{"formula": "a-InGaZnO4 model prepared by cooling at 3 K/ps", "case": "Zn atom (bonded to 5 O; 3.26 Å from the defect) at interstitial H (charge -1; as a hydroxyl; nearest metals In at 2.5 Å, In at 2.5 Å, In at 2.7 Å, Zn at 2.8 Å and Zn at 2.8 Å)", "xc": "HSE06 on r2SCAN geometries", "remark": "such values missed their lab check; a learned potential made the glass; it may ionize in a larger cell; metals trap two of the electrons, and in HSE06 such forms are almost never as stable as charge +1; includes a lasting rearrangement of the glass", "C_Q (e²qQ/h) of ⁶⁷Zn [MHz]": -11.4}